Calculated properties

[r2SCAN shifted to the HSE06 gap] KNaP2Pt [Cmcm]: refractive index at 589 nm (along a) = 3.27, refractive index at 589 nm (along b) = 4.47, refractive index at 589 nm (along c) = 3.60